{"compound": "Ni2CoV3Si3", "space_group": "P3m1, No. 156", "system": "(11-20) facet, 7.4 Å film", "method": "DFT-LDA", "density of states within about 0.2 eV of the Fermi energy [states/eV per atom]": 0.840}